Calculated properties

Formula  System  Method  Remark  log10(R_W(110)/R_Si3N4) for uptake at 150 °C  log10(R_W(110)/R_Si3N4) for uptake at 250 °C  log10(R_W(110)/R_Si3N4) for uptake at 350 °C
pristine W(110) compared with an amorphous Si3N4 surface carrying 4.3 NH2 and 4.3 NH groups per nm²  initial uptake of tetraisopropoxohafnium after the inhibitor aniline (100 Pa; a full layer wherever it stays), precursor at 10 Pa  transition-state theory on optB88-vdW//r2SCAN+rVV10 (no better than guessing on published processes)  r2SCAN+rVV10 missed its lab check on sticking probabilities; first steps on ideal surfaces, not a film's selectivity; one patch of a glass that a learned potential made; the slab has a lower form; this approach missed its lab check on selectivity; uptake on W(110) may be too high  0.0  0.0  0.2